First-principles data

When B-doped 4H-SiC (P6₃mc, 1.3×10²¹ cm⁻³, 2.78% of C sites substituted) (periodic array of neutral dopants, site beside 4 Si (quasi-cubic), at the undoped r2SCAN lattice, a competing form, moved to the site beside 4 Si (hexagonal), site symmetry 3m) is calculated with r2SCAN (remark: not checked against measurements), the energy relative to the preferred configuration with 3m site symmetry is 0.05 eV, the average B nearest-neighbor distance is 1.934 Å, the shortest B nearest-neighbor distance is 1.922 Å, the longest B nearest-neighbor bond length is 1.938 Å, the displacement Δr of B relative to the host lattice site is 0.02 Å and the net magnetisation per impurity atom is 0.67 Bohr magnetons.
We ran r2SCAN on bulk ZnO (P63mc) in which antimony occupies 2.78% of the zinc positions (impurity density 1.2×10²¹ cm⁻³) (periodic array of neutral dopants, at the undoped r2SCAN lattice, a competing form, site symmetry 1) (remark: not checked against measurements) and found that its energy relative to the preferred configuration with 3m site symmetry is 0.01 eV, its average Sb nearest-neighbor distance is 2.116 Å, its shortest Sb nearest-neighbor distance is 2.047 Å, its longest Sb nearest-neighbor bond length is 2.177 Å and its displacement Δr of Sb relative to the host lattice site is 0.31 Å.
When ZnO (P63mc) with Sb on 1.39% of the Zn sites (5.9×10²⁰ cm⁻³) (periodic array of neutral dopants, at the undoped r2SCAN lattice, a competing form, site symmetry 1) is calculated with r2SCAN (remark: not checked against measurements), the energy relative to the preferred configuration with 3m site symmetry is -0.03 eV, the average Sb nearest-neighbor distance is 2.111 Å, the shortest Sb nearest-neighbor distance is 2.044 Å, the longest Sb nearest-neighbor bond length is 2.148 Å and the displacement Δr of Sb relative to the host lattice site is 0.27 Å.
When Ga-doped 4H-SiC (P6₃mc, 1.3×10²¹ cm⁻³, 2.78% of C sites substituted) (periodic array of neutral dopants, site beside 4 Si (hexagonal), at the undoped r2SCAN lattice, a competing form, moved to the site beside 4 Si (quasi-cubic), site symmetry 3m) is calculated with r2SCAN (remark: not checked against measurements), the energy relative to the preferred configuration with 3m site symmetry is 0.00 eV, the average Ga nearest-neighbor distance is 2.156 Å, the shortest Ga nearest-neighbor distance is 2.134 Å, the longest Ga nearest-neighbor bond length is 2.163 Å, the displacement Δr of Ga relative to the host lattice site is 0.06 Å and the net magnetisation per impurity atom is 0.77 Bohr magnetons.
We ran r2SCAN on InP (F-43m) with C on 3.12% of the In sites (6.1×10²⁰ cm⁻³) (periodic array of neutral dopants, at the undoped r2SCAN+rVV10 lattice, a competing form, site symmetry -43m) (remark: not checked against measurements) and found that its energy relative to the preferred configuration with 3m site symmetry is 0.23 eV, its average C nearest-neighbor distance is 2.023 Å and its displacement Δr of C relative to the host lattice site is 0.00 Å.
When Ga-doped 4H-SiC (P6₃mc, 3.0×10²¹ cm⁻³, 6.25% of Si sites substituted) (periodic array of neutral dopants, site beside 4 C (hexagonal), at the undoped r2SCAN lattice, a competing form, moved to the site beside 4 C (quasi-cubic), site symmetry 3m) is calculated with r2SCAN (remark: not checked against measurements), the energy relative to the preferred configuration with 3m site symmetry is 0.04 eV, the average Ga nearest-neighbor distance is 1.986 Å, the shortest Ga nearest-neighbor distance is 1.962 Å, the longest Ga nearest-neighbor bond length is 1.994 Å and the displacement Δr of Ga relative to the host lattice site is 0.04 Å.
We ran r2SCAN on Sb-doped 4H-SiC (P6₃mc, 3.0×10²¹ cm⁻³, 6.25% of C sites substituted) (periodic array of neutral dopants, site beside 4 Si (hexagonal), at the undoped r2SCAN lattice, a competing form, moved to the site beside 4 Si (quasi-cubic), site symmetry 3m) (remark: not checked against measurements) and found that its energy relative to the preferred configuration with 3m site symmetry is 0.15 eV, its average Sb nearest-neighbor distance is 2.289 Å, its shortest Sb nearest-neighbor distance is 2.286 Å, its longest Sb nearest-neighbor bond length is 2.299 Å and its displacement Δr of Sb relative to the host lattice site is 0.01 Å.